Within SevenNet-l3i5 (machine-learned potential), trigonal KTlCl₂ in P-3m1, no. 164 is found to have an E_f of -1.52 eV atom⁻¹.
rhombohedral ZrGeSi₂O₈ in R3m, no. 160 was studied in PBE, where its E_f equals -2.57 eV atom⁻¹.
Within PBE, orthorhombic Hf₃SnO₈ in Amm2, no. 38 is found to have an E_f of -2.92 eV atom⁻¹.
rhombohedral LiVSe₂ in R-3m, no. 166 was studied in PET-OMat-S (machine-learned potential), where its E_f equals -0.88 eV atom⁻¹.
tetragonal InAlPSb in P-4m2, no. 115 was studied in PBEsol+D3(BJ), where its E_f equals -0.10 eV atom⁻¹.
Within PBEsol, tetragonal W₃CrO₁₂ in P4, no. 75 is found to have an E_f of -2.00 eV atom⁻¹.
orthorhombic W₃MoO₁₂ in Pmm2, no. 25 was studied in PBEsol, where its E_f equals -2.16 eV atom⁻¹.
Within MACE-MPA-0 (machine-learned potential), tetragonal HfZr₂NbO₈ in I-4, no. 82 is found to have an E_f of -3.30 eV atom⁻¹.
trigonal GaAlAsSb in P3m1, no. 156 was studied in PBE, where its E_f equals -0.26 eV atom⁻¹.
Within PBE, trigonal CdMg₂As₂ in P-3m1, no. 164 is found to have an E_f of -0.38 eV atom⁻¹.
Within rev-vdW-DF2, tetragonal TiV₄Si₃ in I4/mcm, no. 140 is found to have an E_f of -0.52 eV atom⁻¹.
Within PET-OMAD-S (machine-learned potential), Ge3Si3N8 in P-6 is found to have an E_f of -0.72 eV atom⁻¹.
hexagonal MoSSe in P-6m2, no. 187 was studied in rVV10 (remark: doubtful: it includes the strain energy of another functional's geometry), where its E_f equals -0.75 eV atom⁻¹.
Within PET-MAD-S 1.6 (machine-learned potential), monoclinic ScIn₃N₄ in Cm, no. 8 is found to have an E_f of -0.56 eV atom⁻¹.
Within PET-OMat-S (machine-learned potential), tetragonal Zn₂Mn₂AsSb in P4mm, no. 99 is found to have an E_f of 0.06 eV atom⁻¹.
Within PBE+U, orthorhombic K₂NiGaF₇ in Imma, no. 74 is found to have an E_f of -2.88 eV atom⁻¹.
Within PBE, orthorhombic TiNbS₄ in Cmmm, no. 65 (remark: doubtful: it includes the strain energy of another functional's geometry) is found to have an E_f of -1.04 eV atom⁻¹.
Within revPBE, trigonal TaNbP₂ in P3m1, no. 156 is found to have an E_f of -0.15 eV atom⁻¹.
tetragonal Ca₂CuAsO₄ in P4/mmm, no. 123 was studied in PBE, where its E_f equals -1.70 eV atom⁻¹.
Within PET-MAD-S 1.6 (machine-learned potential), LiPdGaH6 in P-31c is found to have an E_f of 0.06 eV atom⁻¹.
Within PBEsol, monoclinic Hg₃ZnS₃Se in Pm, no. 6 is found to have an E_f of -0.31 eV atom⁻¹.
Within MACE-MPA-0 (machine-learned potential), monoclinic ScYAl₂N₄ in Pm, no. 6 is found to have an E_f of -1.45 eV atom⁻¹.
Within PBE+U, monoclinic Pb₂CoAs₂O₈ in C2/m, no. 12 is found to have an E_f of -1.66 eV atom⁻¹.
hexagonal Pt₄SiGe in P-6m2, no. 187 was studied in r2SCAN (remark: doubtful: it includes the strain energy of another functional's geometry), where its E_f equals -0.31 eV atom⁻¹.
Within PBE, orthorhombic Ba₂SnTiO₆ in Amm2, no. 38 is found to have an E_f of -2.67 eV atom⁻¹.
Within r2SCAN+rVV10, monoclinic Pb₂HgZnS₄ in Cm, no. 8 (remark: doubtful: it includes the strain energy of another functional's geometry) is found to have an E_f of -0.58 eV atom⁻¹.
Within r2SCAN, rhombohedral GeSi₆C₆Sn in R3m, no. 160 (remark: doubtful: it includes the strain energy of another functional's geometry) is found to have an E_f of 0.11 eV atom⁻¹.
Within MACE-MPA-0 (machine-learned potential), tetragonal HfSnO₄ in P4/mmm, no. 123 is found to have an E_f of -2.61 eV atom⁻¹.
NiHfO3 in R3c was studied in PBEsol, where its E_f equals -2.42 eV atom⁻¹.
cubic Sn₅C₃ in P-43m, no. 215 was studied in PBE, where its E_f equals 0.99 eV atom⁻¹.
rhombohedral Pt₃Zn₃Sn₂ in R3m, no. 160 was studied in PBEsol, where its E_f equals -0.20 eV atom⁻¹.
hexagonal Nb₂MoN₃ in P-6m2, no. 187 was studied in SevenNet-l3i5 (machine-learned potential), where its E_f equals -0.78 eV atom⁻¹.